compound  symmetry  theory  formation energy [eV per atom]
Sc6As2SeS  Pm  PBEsol  -1.32